First-principles data

reaction AlH(Cp)* → AlH* + (Cp)* on Al-terminated D023-ZrAl3(110) by rev-vdW-DF2 -> stretched Al-C bond length in the TS geometry (bond breaking) 2.42 Å, imaginary frequency of the transition state (magnitude, rigid slab) 24 cm^-1, Bader charge on the adsorbate in the transition state (net) -0.70 e, ZPE correction to the forward barrier -0.04 eV